DFT results

Crystal & Space group & System & Method & Remark & E$_{form}$ [eV per atom] \\
\hline
ZrIrAs & Imm2, orthorhombic & - & mBEEF & doubtful: it includes the strain energy of another functional's geometry & -1.03 \\
ordered SnS$_{1.5}$Te$_{0.5}$ & Pmc2$_1$, orthorhombic & two-dimensional crystal, layer count 1 & PBEsol+D3(BJ) & doubtful: it includes the strain energy of another functional's geometry & -0.30 \\
PtAuAgZn & P4mm, tetragonal & - & HSE & doubtful: it includes the strain energy of another functional's geometry & -0.30 \\
HMnCl$_3$ & P-1, triclinic & - & r²SCAN+rVV10 & not the ground state & -1.24 \\
SrCa$_5$Ga$_4$P$_8$ & C2, monoclinic & - & LDA & doubtful: it includes the strain energy of another functional's geometry & -0.90 \\
Hf$_3$Ta$_2$Se$_{10}$ & C2/m, monoclinic & - & rVV10 & - & -1.04 \\
Y$_2$C$_3$N$_6$ & C2/m, monoclinic & - & LDA & doubtful: it includes the strain energy of another functional's geometry & -1.01 \\
Zr$_2$TaNbSe$_4$Te$_4$ & C2/m, monoclinic & - & r²SCAN+D3(BJ) & - & -1.01 \\
CaY$_2$InN & P4/mmm, tetragonal & - & r²SCAN & - & -1.12 \\
Cs$_2$K$_2$Mg$_4$Sb$_3$As & I4mm, tetragonal & - & LDA & doubtful: it includes the strain energy of another functional's geometry & -0.69 \\
AgAu$_3$Al$_2$ & Amm2, orthorhombic & - & r²SCAN & - & -0.26 \\
Fe$_3$Pd$_2$Pt$_2$Ni$_2$ & Cm, monoclinic & - & SevenNet-0 (machine-learned potential) & doubtful: it relaxed to a cell whose proportions differ from the given one's by over 8% & -0.12 \\
Nb$_3$Mo$_2$CrC$_5$N & Cm, monoclinic & - & GGA-PBEsol & not the ground state & -0.20 \\
In3Ga2AlP4Sb2 & Cm & - & r²SCAN & - & -0.30 \\
Nb$_3$TaCo$_4$Si$_4$ & Pmm2, orthorhombic & - & r²SCAN & doubtful: it includes the strain energy of another functional's geometry & -0.25 \\
TiNbMn4 & P-3m1 & - & MACE-MPA-0 (machine-learned potential) & - & -0.28 \\
HfZrBi & I4mm & - & optB86b-vdW & doubtful: it includes the strain energy of another functional's geometry & -0.24 \\
In$_3$Ga$_2$PSb$_4$ & Imm2, orthorhombic & - & GGA-PBEsol & - & -0.08 \\
SrLaGa$_2$ & P2$_1$/m, monoclinic & - & HSE & doubtful: it includes the strain energy of another functional's geometry & -0.57 \\
HfTaTeSSe$_2$ & C2/m, monoclinic & - & PET-MAD-S 1.6 (machine-learned potential) & doubtful: it includes the strain energy of another functional's geometry & -1.13 \\
BiTeO$_3$I & P2$_1$/c, monoclinic & - & HSE06+D3(BJ) & doubtful: it includes the strain energy of another functional's geometry & -1.11 \\
Sn3Pt2S10 & C2/m & - & r²SCAN+D3(BJ) & - & -0.58 \\
RuCuAl3 & I4mm & - & LDA & doubtful: it includes the strain energy of another functional's geometry & -0.42 \\
IrNiSn4 & P4/mmm & - & GGA-PBEsol & - & -0.27 \\